fcc Cu Σ7(321)[-111] symmetric tilt GB with S solute, solute in place of Cu, solute density per area 4.18 nm⁻² by r2SCAN => shortest sulfur-copper distance 2.31 Å, Bader charge of the S solute -0.81 e, Δδ<sub>n</sub> (normal expansion, relative to clean GB) 0.03 Å